DFT results

* Si14Te53Se33 glass: r2SCAN+rVV10 (remark: a learned potential made the glass) mass density (ρ) 4.697 g cm⁻³, elastic modulus 15.3 GPa, ⟨CN⟩ 2.37, average nearest-neighbor bond length 2.546 angstrom, energy of formation ΔEf -0.0844 eV per atom
* amorphous Ge20Te65.6Se14.4: hybrid DFT (HSE06) (remark: a learned potential made the glass) calculated bandgap energy with band tails omitted 1.43 eV
* amorphous Si75Al14Zn11 oxide: DFT (r2SCAN) (remark: a learned potential made the glass) static relative permittivity 4.97
* Sb16Ge6Te78 glass: r2SCAN with HSE06's shift (remark: a learned potential made the glass) index of refraction at 1550 nm 4.817
* C77H23 glass (ρ = 2.461 g/cm³): r2SCAN+rVV10 (remark: a learned potential made the glass) elastic modulus 338 GPa, ⟨CN⟩ 3.41, average nearest-neighbor bond length 1.482 angstrom, energy of formation ΔEf 0.388 eV per atom, p 12 GPa
* 60HfO2–40ZrO2 glass (mol%): r2SCAN+rVV10 (remark: a learned potential made the glass) mass density (ρ) 7.934 g cm⁻³, elastic modulus 154 GPa, average coordination number of the cations 6.51, average nearest-neighbor bond length 2.119 angstrom, energy of formation ΔEf -3.70 eV per atom
* amorphous Si62B23Ge15 oxide: DFT (r2SCAN) (remark: a learned potential made the glass) static relative permittivity 4.08
* 42.9Al2O3–57.1TiO2 glass (mol%): r2SCAN+rVV10 (remark: a learned potential made the glass) mass density (ρ) 3.542 g cm⁻³, elastic modulus 145 GPa, average coordination number of the cations 5.03, average nearest-neighbor bond length 1.876 angstrom, energy of formation ΔEf -3.25 eV per atom
* C37H34Si29 glass (ρ = 2.039 g/cm³): DFT (r2SCAN) (remark: a learned potential made the glass) static relative permittivity 6.57
* 31.6La2O3–57.9HfO2–10.5ZrO2 glass (mol%): r2SCAN with HSE06's shift (remark: a learned potential made the glass) calculated Eg (Tauc) 5.39 eV, index of refraction at 633 nm 2.068
* 81SiO2–14.3B2O3–4.8Al2O3 glass (mol%): r2SCAN with HSE06's shift (remark: a learned potential made the glass) calculated Eg (Tauc) 7.63 eV, index of refraction at 633 nm 1.474
* non-crystalline Cu66Si34: DFT (r2SCAN) (remark: a learned potential made the glass) mass density (ρ) 6.719 g cm⁻³, ⟨CN⟩ 11.1, average nearest-neighbor bond length 2.536 angstrom, energy of formation ΔEf 0.0734 eV per atom
* 58.7In2O3–41.3SnO2 glass (mol%): r2SCAN+rVV10 (remark: a learned potential made the glass) mass density (ρ) 6.798 g cm⁻³, elastic modulus 108 GPa, average coordination number of the cations 5.71, average nearest-neighbor bond length 2.137 angstrom, energy of formation ΔEf -1.77 eV per atom
* Si0.66Al0.22Y0.12O0.663N0.778 glass: r2SCAN+rVV10 (remark: a learned potential made the glass) mass density (ρ) 3.317 g cm⁻³, elastic modulus 177 GPa, average coordination number of the cations 4.39, average nearest-neighbor bond length 1.860 angstrom, energy of formation ΔEf -2.06 eV per atom
* Sb47As15Te29S9 glass: r2SCAN with HSE06's shift (remark: a learned potential made the glass; this method failed a lab check: Tauc gap, between like materials) calculated Eg (Tauc) 0.592 eV
* 68.5In2O3–16.7Al2O3–14.8WO3 glass (mol%): r2SCAN+rVV10 (remark: a learned potential made the glass) mass density (ρ) 6.397 g cm⁻³, elastic modulus 107 GPa, average coordination number of the cations 5.44, average nearest-neighbor bond length 2.082 angstrom, energy of formation ΔEf -2.08 eV per atom